Simulation summary

crystal  symmetry  case  method  D(E) averaged from about 0.4 eV below to about 0.4 eV above EF [states/eV per atom]
Ca2Ir4NiP3  P-4m2  neutral O interstitial, 30-atom cell  HSE06  0.406